Calculated properties

| compound | system | theory | total energy per atom referenced to zero strain [meV/atom] | average of the two in-plane principal stresses (tension taken as positive) [GPa] |
|---|---|---|---|---|
| TeZn | +1.6% biaxial strain in the (001) plane | DFT (PBEsol) | 2.701 | 1.007 |